Computed values

At the PBE0@PBE level, cubic PbHfSr2O6 (space group Fm-3m, No. 225) (at p = 1.5 GPa) shows a calculated lowest direct band-gap energy E_dir of 5.131 eV.
According to PBE+D3(BJ), trigonal ZrHf2SSe5 (space group P3m1, No. 156) (biaxially strained by +1.5% in the (0001) plane) has a calculated lowest direct band-gap energy E_dir of 0.838 eV.
At the HSE06@PBE level, cubic OsMg2H6 (space group Fm-3m, No. 225) (biaxially strained by +1.5% in the (111) plane) shows a calculated lowest direct band-gap energy E_dir of 4.585 eV.
According to HSE06@PBE, tetragonal BiNaO2 (space group P4mm, No. 99) (at p = 7.5 GPa) has a calculated lowest direct band-gap energy E_dir of 1.670 eV.